Relaxed structures from a DFT study of CH3 adsorbed on Si-terminated PtSi(011) (axes b < a < c) precovered with 3.8 CH3 per nm²

They can include metastable forms and reference structures, such as a clean host or a free molecule. Learned potentials proposed many of the starting structures, and made any amorphous part.

A slab (C7H21Pt48Si48), relaxed in rev-vdW-DF2 with the first 48 atoms held:
124
Lattice="13.2958 0 0 -5.9615 11.8844 0 0 0 25" pbc="T T F"
Si 6.135 1.099 6
Si 12.101 1.52 6
Si 1.321 4.07 6
Si 7.286 4.491 6
Si -3.494 7.041 6
Si 2.472 7.462 6
Si 4.988 10.012 6
Si -2.342 10.433 6
Pt 3.877 0.831 6.859
Pt 8.06 2.352 6.859
Pt -0.938 3.802 6.859
Pt 3.245 5.323 6.859
Pt 7.544 6.773 6.859
Pt -1.569 8.294 6.859
Pt 2.729 9.744 6.859
Pt 6.912 11.265 6.859
Pt 10.164 0.376 7.21
Pt 1.167 1.826 7.21
Pt 5.35 3.347 7.21
Pt 9.648 4.797 7.21
Pt 0.535 6.318 7.21
Pt 4.834 7.768 7.21
Pt -4.279 9.289 7.21
Pt 0.019 10.739 7.21
Si 7.906 0.108 8.069
Si 10.422 2.658 8.069
Si 3.091 3.079 8.069
Si 5.607 5.629 8.069
Si -1.723 6.051 8.069
Si 0.793 8.601 8.069
Si 6.758 9.022 8.069
Si -4.021 11.572 8.069
Si 4.608 0.151 9.099
Si 7.124 2.701 9.099
Si -0.206 3.122 9.099
Si 2.31 5.672 9.099
Si 8.275 6.093 9.099
Si -2.505 8.643 9.099
Si 3.461 9.065 9.099
Si 5.977 11.615 9.099
Pt 0.567 0.984 9.958
Pt 4.866 2.433 9.958
Pt 9.049 3.955 9.958
Pt 0.051 5.405 9.958
Pt 4.234 6.926 9.958
Pt 8.533 8.376 9.958
Pt -0.58 9.897 9.958
Pt 3.719 11.347 9.958
Pt 6.941 0.47 10.267
Pt 11.185 1.956 10.264
Pt 2.123 3.444 10.266
Pt 6.361 4.931 10.255
Pt -2.688 6.415 10.266
Pt 1.555 7.898 10.265
Pt 5.793 9.386 10.269
Pt -3.261 10.87 10.271
Si 2.85 1.299 11.082
Si 8.944 1.64 11.075
Si -1.961 4.267 11.079
Si 4.12 4.614 11.114
Si 6.494 7.239 11.094
Si -0.687 7.585 11.08
Si 1.704 10.209 11.075
Si 7.792 10.555 11.081
Si -0.437 1.187 12.295
Si 5.51 1.604 12.287
Si 8.058 4.149 12.291
Si 0.71 4.588 12.304
Si 3.237 7.131 12.287
Si 9.18 7.56 12.296
Si -1.593 10.099 12.299
Si 4.364 10.527 12.299
Pt 5.713 3.91 13.015
Pt 0.881 6.895 13.047
Pt 10.51 0.952 13.059
Pt 1.545 2.389 13.065
Pt 10.027 5.355 13.06
Pt 5.205 8.337 13.101
Pt 2.416 9.306 13.149
Pt -3.938 9.867 13.068
Pt 0.391 11.292 13.06
Pt 3.559 0.397 13.165
Pt 7.825 1.856 13.154
Pt -1.249 3.365 13.157
Pt 3.013 4.855 13.216
Pt 7.226 6.326 13.152
Pt -1.805 7.808 13.161
Pt 6.673 10.786 13.163
Si 1.288 0.14 14.134
Si 3.809 2.704 14.124
Si 9.773 3.108 14.126
Si -1.008 5.664 14.128
Si 7.471 8.636 14.127
Si 0.145 9.053 14.128
Si 2.654 11.603 14.129
Si 4.953 6.076 14.152
C 0.905 0.36 15.975
C 4.188 2.509 15.962
C 9.363 3.336 15.955
H 8.402 3.865 16.048
C -0.666 5.43 15.978
C 7.812 8.328 15.957
C -0.24 9.262 15.965
C 2.989 11.372 15.981
H 0.471 1.356 16.144
H 4.984 1.763 16.106
H 8.673 7.652 16.062
H -1.207 9.775 16.082
H 0.355 5.762 16.213
H 3.103 10.307 16.227
H 9.878 0.008 16.259
H -0.761 4.372 16.263
H 7.521 11.488 16.323
H 4.522 3.475 16.369
H 6.932 7.86 16.426
H 0.542 9.865 16.45
H 3.288 2.184 16.505
H 9.281 2.364 16.461
H 10.142 3.934 16.45
H -0.294 8.283 16.462
H 8.041 9.271 16.474
H 1.832 0.269 16.563
H -1.383 6.023 16.567
H 2.154 11.789 16.566

A slab (C7H21Pt48Si48), relaxed in rev-vdW-DF2 with the first 48 atoms held:
124
Lattice="13.2958 0 0 -5.9615 11.8844 0 0 0 25" pbc="T T F"
Si 6.135 1.099 6
Si 12.101 1.52 6
Si 1.321 4.07 6
Si 7.286 4.491 6
Si -3.494 7.041 6
Si 2.472 7.462 6
Si 4.988 10.012 6
Si -2.342 10.433 6
Pt 3.877 0.831 6.859
Pt 8.06 2.352 6.859
Pt -0.938 3.802 6.859
Pt 3.245 5.323 6.859
Pt 7.544 6.773 6.859
Pt -1.569 8.294 6.859
Pt 2.729 9.744 6.859
Pt 6.912 11.265 6.859
Pt 10.164 0.376 7.21
Pt 1.167 1.826 7.21
Pt 5.35 3.347 7.21
Pt 9.648 4.797 7.21
Pt 0.535 6.318 7.21
Pt 4.834 7.768 7.21
Pt -4.279 9.289 7.21
Pt 0.019 10.739 7.21
Si 7.906 0.108 8.069
Si 10.422 2.658 8.069
Si 3.091 3.079 8.069
Si 5.607 5.629 8.069
Si -1.723 6.051 8.069
Si 0.793 8.601 8.069
Si 6.758 9.022 8.069
Si -4.021 11.572 8.069
Si 4.608 0.151 9.099
Si 7.124 2.701 9.099
Si -0.206 3.122 9.099
Si 2.31 5.672 9.099
Si 8.275 6.093 9.099
Si -2.505 8.643 9.099
Si 3.461 9.065 9.099
Si 5.977 11.615 9.099
Pt 0.567 0.984 9.958
Pt 4.866 2.433 9.958
Pt 9.049 3.955 9.958
Pt 0.051 5.405 9.958
Pt 4.234 6.926 9.958
Pt 8.533 8.376 9.958
Pt -0.58 9.897 9.958
Pt 3.719 11.347 9.958
Pt 6.935 0.476 10.265
Pt 11.18 1.959 10.267
Pt 2.123 3.445 10.271
Pt 6.367 4.927 10.265
Pt -2.692 6.417 10.265
Pt 1.549 7.9 10.265
Pt 5.797 9.382 10.255
Pt -3.263 10.872 10.268
Si 2.847 1.299 11.081
Si 8.934 1.646 11.08
Si -1.968 4.272 11.081
Si 4.125 4.615 11.082
Si 6.518 7.237 11.114
Si -0.694 7.586 11.076
Si 1.696 10.215 11.073
Si 7.799 10.536 11.095
Si -0.453 1.196 12.296
Si 5.498 1.627 12.296
Si 8.024 4.178 12.304
Si 0.686 4.589 12.299
Si 3.205 7.129 12.286
Si 9.163 7.576 12.287
Si -1.602 10.106 12.298
Si 4.336 10.549 12.291
Pt 10.011 5.365 13.048
Pt 5.175 8.346 13.015
Pt 10.494 0.964 13.063
Pt 1.53 2.389 13.067
Pt 5.684 3.938 13.064
Pt 0.864 6.898 13.057
Pt -1.82 7.819 13.15
Pt -3.937 9.876 13.101
Pt 0.38 11.306 13.059
Pt 3.556 0.402 13.163
Pt 7.808 1.878 13.158
Pt -1.269 3.373 13.162
Pt 3 4.844 13.164
Pt 7.23 6.355 13.216
Pt 2.39 9.312 13.15
Pt 6.655 10.781 13.153
Si 1.276 0.151 14.127
Si 3.789 2.7 14.133
Si 9.751 3.125 14.129
Si -1.025 5.677 14.128
Si 4.951 6.102 14.123
Si 0.124 9.057 14.128
Si 2.637 11.616 14.126
Si 7.451 8.636 14.152
C 0.85 0.318 15.958
C 4.156 2.457 15.976
C 9.357 3.349 15.966
C -0.66 5.434 15.966
C 4.604 6.354 15.961
C -0.235 9.256 15.978
C 3.013 11.338 15.957
H -0.141 0.783 16.065
H 5.24 2.524 16.147
H 8.792 4.282 16.104
H 0.014 4.575 16.103
H 3.578 6.726 16.104
H 3.741 10.519 16.063
H -0.582 10.281 16.176
H 3.808 1.473 16.322
H 8.751 2.514 16.345
H -1.016 8.556 16.305
H 9.405 0.361 16.404
H -0.173 6.329 16.379
H 5.314 7.09 16.368
H -5.133 11.206 16.427
H 1.591 0.946 16.474
H 10.289 3.405 16.549
H -1.593 5.249 16.519
H 4.721 5.405 16.505
H 2.094 11.07 16.5
H 3.651 3.24 16.563
H 0.681 9.069 16.559

A slab (C7H21Pt48Si48), relaxed in rev-vdW-DF2 with the first 48 atoms held:
124
Lattice="13.2958 0 0 -5.9615 11.8844 0 0 0 25" pbc="T T F"
Si 6.135 1.099 6
Si 12.101 1.52 6
Si 1.321 4.07 6
Si 7.286 4.491 6
Si -3.494 7.041 6
Si 2.472 7.462 6
Si 4.988 10.012 6
Si -2.342 10.433 6
Pt 3.877 0.831 6.859
Pt 8.06 2.352 6.859
Pt -0.938 3.802 6.859
Pt 3.245 5.323 6.859
Pt 7.544 6.773 6.859
Pt -1.569 8.294 6.859
Pt 2.729 9.744 6.859
Pt 6.912 11.265 6.859
Pt 10.164 0.376 7.21
Pt 1.167 1.826 7.21
Pt 5.35 3.347 7.21
Pt 9.648 4.797 7.21
Pt 0.535 6.318 7.21
Pt 4.834 7.768 7.21
Pt -4.279 9.289 7.21
Pt 0.019 10.739 7.21
Si 7.906 0.108 8.069
Si 10.422 2.658 8.069
Si 3.091 3.079 8.069
Si 5.607 5.629 8.069
Si -1.723 6.051 8.069
Si 0.793 8.601 8.069
Si 6.758 9.022 8.069
Si -4.021 11.572 8.069
Si 4.608 0.151 9.099
Si 7.124 2.701 9.099
Si -0.206 3.122 9.099
Si 2.31 5.672 9.099
Si 8.275 6.093 9.099
Si -2.505 8.643 9.099
Si 3.461 9.065 9.099
Si 5.977 11.615 9.099
Pt 0.567 0.984 9.958
Pt 4.866 2.433 9.958
Pt 9.049 3.955 9.958
Pt 0.051 5.405 9.958
Pt 4.234 6.926 9.958
Pt 8.533 8.376 9.958
Pt -0.58 9.897 9.958
Pt 3.719 11.347 9.958
Pt 6.937 0.473 10.266
Pt 11.175 1.96 10.256
Pt 2.127 3.444 10.267
Pt 6.369 4.927 10.265
Pt -2.689 6.415 10.268
Pt 1.554 7.899 10.27
Pt 5.793 9.383 10.267
Pt -3.259 10.869 10.264
Si 2.853 1.296 11.079
Si 8.934 1.643 11.115
Si -1.987 4.267 11.096
Si 4.128 4.614 11.08
Si 6.518 7.237 11.075
Si -0.69 7.584 11.079
Si 1.702 10.213 11.081
Si 7.796 10.553 11.075
Si -0.424 1.178 12.291
Si 5.524 1.617 12.305
Si 8.051 4.159 12.288
Si 0.698 4.588 12.296
Si 3.222 7.127 12.299
Si 9.177 7.557 12.298
Si -1.584 10.101 12.295
Si 4.363 10.518 12.286
Pt 10.527 0.94 13.017
Pt 5.695 3.924 13.047
Pt 1.545 2.384 13.061
Pt 10.019 5.366 13.1
Pt 7.23 6.335 13.149
Pt 0.876 6.895 13.065
Pt 5.205 8.321 13.059
Pt -3.933 9.865 13.059
Pt 0.396 11.303 13.065
Pt 3.565 0.395 13.158
Pt 7.827 1.883 13.217
Pt -1.255 3.356 13.155
Pt 3.009 4.836 13.161
Pt -1.808 7.816 13.161
Pt 2.412 9.31 13.162
Pt 6.678 10.769 13.153
Si 1.291 0.137 14.127
Si 3.806 2.693 14.128
Si -1.013 5.667 14.127
Si 4.959 6.082 14.128
Si 7.467 8.631 14.129
Si 0.144 9.054 14.133
Si 2.662 11.615 14.123
Si 9.766 3.105 14.153
C 0.881 0.364 15.956
H -0.086 0.881 16.049
C 4.148 2.459 15.978
C -0.688 5.386 15.964
C 4.574 6.292 15.965
C 7.801 8.402 15.981
C -0.214 9.254 15.984
C 3.05 11.402 15.958
H 0.22 4.779 16.094
H 3.599 6.791 16.081
H 3.904 10.719 16.08
H 5.175 2.778 16.21
H 7.895 7.335 16.231
H -0.269 10.322 16.241
H 4.04 1.403 16.265
H -1.169 8.78 16.253
H 8.739 8.906 16.256
H 9.269 0.495 16.393
H 1.654 0.972 16.448
H -1.54 4.857 16.416
H 5.346 6.908 16.447
H 4.535 5.314 16.465
H -0.546 6.349 16.478
H 2.182 10.988 16.49
H -5.149 11.275 16.464
H 3.44 3.062 16.567
H 0.595 8.785 16.567
H 6.976 8.837 16.566
